According to RPBE//rev-vdW-DF2, the reaction MoO2Br2* → MoOBr2* + O* on Mo(110) precovered with 6.2 O per nm² (1.12 nm² cell) (remark: the layer rearranges into a higher form than its reference, and a lower one may exist) has an energy of the transition state relative to the gas-phase reactant of -1.41 eV and an energy of the transition state less that on the clean surface, both relative to the gas of 1.57 eV.